Simulation summary

Within r2SCAN+rVV10, Mn incorporated on the Co sublattice in CaCoSb2 (P4/nmm, no. 129) (1 in 8) is found to have a N(E) within ~0.4 eV of EF of 0.490 states/eV per atom, a spin polarisation in the vicinity of the Fermi level of -6.06 %, a net spin magnetic moment per cell of 13.71 μ_B and a highest spin magnetic moment among all atomic sites of 3.970 μ_B.
a (100)-oriented RbLi2F3 surface (I4/mmm, no. 139) (3.9 Å film) was studied in r²SCAN, where its calculated lowest direct band-gap energy E_dir equals 6.646 eV.
Ni incorporated on the Al sublattice in purple gold (AuAl2) (1 in 16) was studied in HSE06, where its N(E) within ~0.4 eV of EF equals 0.315 states/eV per atom.
a (110)-oriented Ta6Ru5Rh surface (C2/m, no. 12) (8.1 Å film) was studied in vdW-DF2 (remark: doubtful: it includes the strain energy of another functional's geometry), where its surface energy σ equals 2.5 J m⁻².
Within HSE06, a (100)-oriented LaNi2SnP surface (P4/nmm, no. 129) (4.3 Å film) is found to have a vacuum work function of 3.9 eV.
Within LDA, a neutral vacancy on the O sublattice (site 3 of 6) in ZrTiGe4O12 (C2, no. 5) (36-atom cell, from the pure elements) (remark: doubtful: it includes the strain energy of another functional's geometry) is found to have an E_form of 4.3 eV.
Ag incorporated on the Pt sublattice (next to 6 Al, 2 Ni and 4 Pt) in Pt3NiAl2 (C2/m, no. 12) (1 in 18) was studied in optB88-vdW (remark: doubtful: it includes the strain energy of another functional's geometry), where its substitutional energy equals 1.5 eV.
A neutral vacancy on the Al sublattice (site 5 of 6) in Al6PAs3Sb2 (P3m1, no. 156) (48-atom cell) was studied in AM05 (remark: doubtful), where its net spin magnetic moment per cell equals 0.333 μ_B and its highest spin magnetic moment among all atomic sites equals 0.026 μ_B.
Within r2SCAN+D3(BJ), a neutral Zr-on-Sn antisite (site 1 of 2) in Zr2TiSn2Se10 (P3m1, no. 156) (45-atom cell) is found to have a mean outward relaxation of the nearest neighbours around the defect of 0.009 Å and a maximum host-atom displacement Δr_max of 0.072 Å.
La6PtSe5 (C2/m, no. 12) was studied in PBEsol, where its bulk modulus B equals 75 GPa.
Within PBEsol, a (110)-oriented Rb2Co2NiS4 surface (Fmmm, no. 69) (9.8 Å film) is found to have a surface energy σ of 0.9 J m⁻².
The (11-20) surface of CdAlSbS (R3m) (8.5 Å film) was studied in HISS, where its calculated energy band gap equals 2.4 eV.
Within SevenNet-l3i5 (machine-learned potential), a (110)-oriented CoSn4 surface (I41/acd, no. 142) (4.3 Å film) is found to have a surface energy σ of 0.5 J m⁻².
Within r²SCAN, Fr2Na3LiP2 (Pm, no. 6) is found to have a formation energy from the elements of -0.4 eV atom⁻¹.
A (11-20)-oriented slab of MgZn2P2 (about 8 Å thick (on the ordered crystal's own axes), with Be for the outermost Zn) was studied in HSE06, where its electron affinity (EA) equals 3.4 eV.
A neutral Cu interstitial in CaAgBi (Cmc21) (24-atom cell, from the pure elements) was studied in PBEsol, where its E_form equals 1.3 eV.